LDA run on GaAlP2(11-20) (P3m1), 11.7 Å film finished: ionisation energy = 5.71 eV
PBEsol run on ZrS2, neutral S-on-Zr antisite in a sheet, 36-atom cell (remark: doubtful) finished: ionisation energy = 6.38 eV